wurtzite zinc monoxide in P6_3mc, lead-for-zinc substitution, electrically neutral; r2SCAN meta-GGA; Pb off-site displacement Δr 0.08 Å